formula	case	functional	remark	log10 of the net rate per site in s⁻¹ at 150 °C, ignoring competing reactions	log10 of the net rate per site in s⁻¹ at 250 °C, ignoring competing reactions	log10 of the net rate per site in s⁻¹ at 350 °C, ignoring competing reactions
methylated a-SiO2 slab modeling SiOCH, bearing 2.8 Si-CH3 groups and 1.4 OH groups per nm²	reaction [C4H10O3Si]H* + Ru(EtCp)2 → [C4H10O3Si]Ru(EtCp)* + EtCpH (Ru(EtCp)2 = bis(ethylcyclopentadienyl)ruthenium) at a full inhibitor layer of butyltrihydroxysilane (bound by Si(nBu)(OH)3 → SiC4H11O3* + H*; 2.8 per nm²), less one molecule per cell,, 1.45 nm² supercell, gas pressure 10 Pa	transition-state theory on r2SCAN+rVV10	not checked against measurements; an unconfirmed saddle; one patch of a glass that a learned potential made; the separated products may be too high; the slab may have a lower form; with estimated vibrations	-15.3	-11.6	-9.1